With r²SCAN, we obtain for the 193Ir Mössbauer effect in GaIrSr (C2/m, no. 12) a quadrupole splitting (QS) at the Ir site of -0.41 mm/s, an EFG V$_{zz}$ (Ir) of -2.61 ×10²¹ V/m² and an electric field gradient asymmetry η at the iridium nucleus of 0.31.
Calculations on the 193Ir Mössbauer spectrum of BaIrO4 (P-1) with r²SCAN yield a quadrupole splitting (QS) at the Ir site of -4.61 mm/s, an EFG V$_{zz}$ (Ir) of -26.8 ×10²¹ V/m² and an electric field gradient asymmetry η at the iridium nucleus of 0.86.
With r²SCAN, we obtain for the 193Ir Mössbauer effect in GaIrHfSc (P4mm, no. 99) a quadrupole splitting (QS) at the Ir site of -1.40 mm/s, an EFG V$_{zz}$ (Ir) of -9.06 ×10²¹ V/m² and an electric field gradient asymmetry η at the iridium nucleus of 0.00.
With r²SCAN, we obtain for the 197Au Mössbauer spectrum of Ca5Pt2Au2 (Cmce) a quadrupole splitting (QS) at the Au site of 0.14 mm/s, an EFG V$_{zz}$ (Au) of 1.29 ×10²¹ V/m² and an electric field gradient asymmetry η at the gold nucleus of 0.32.